Calculated properties

We ran HSE06 hybrid DFT on Ba2Ge3SiO10 in P21 (carriers: electrons) and found that its minimum eigenvalue of the electron effective mass tensor at the HSE06 level is 0.48 m_0, its HSE06 conduction-band effective mass in the heavy-mass direction is 0.51 m_0, its assured electron density-of-states effective mass (HSE06) is 0.48 m_0, its HSE06 Fermi surface complexity factor for electrons is 1, its assured electron Fermi-surface complexity factor N_v*K* at the HSE06 level is 1 and its minimum vertical separation between the two lowest conduction bands near the CBM (HSE06) is 0.65 eV.
When Ga2Si3O9 in P-1 (carriers: electrons) is calculated with HSE06 hybrid DFT, the minimum eigenvalue of the electron effective mass tensor at the HSE06 level is 0.38 m_0, the HSE06 conduction-band effective mass in the heavy-mass direction is 0.42 m_0, the assured electron density-of-states effective mass (HSE06) is 0.39 m_0, the HSE06 Fermi surface complexity factor for electrons is 1, the assured electron Fermi-surface complexity factor N_v*K* at the HSE06 level is 1 and the minimum vertical separation between the two lowest conduction bands near the CBM (HSE06) is 1.93 eV.
We ran HSE06 hybrid DFT on PoO(TeO3) in Pca21 (carriers: electrons) and found that its minimum eigenvalue of the electron effective mass tensor at the HSE06 level is 0.37 m_0, its HSE06 conduction-band effective mass in the heavy-mass direction is 1.07 m_0, its assured electron density-of-states effective mass (HSE06) is 0.60 m_0, its HSE06 Fermi surface complexity factor for electrons is 1.1, its assured electron Fermi-surface complexity factor N_v*K* at the HSE06 level is 1.1 and its minimum vertical separation between the two lowest conduction bands near the CBM (HSE06) is 0.47 eV.
We ran HSE06 hybrid DFT on BaGeSiO5 in P21/m (carriers: electrons) and found that its minimum eigenvalue of the electron effective mass tensor at the HSE06 level is 0.49 m_0, its HSE06 conduction-band effective mass in the heavy-mass direction is 0.59 m_0, its assured electron density-of-states effective mass (HSE06) is 0.51 m_0, its HSE06 Fermi surface complexity factor for electrons is 1, its assured electron Fermi-surface complexity factor N_v*K* at the HSE06 level is 1 and its minimum vertical separation between the two lowest conduction bands near the CBM (HSE06) is 0.71 eV.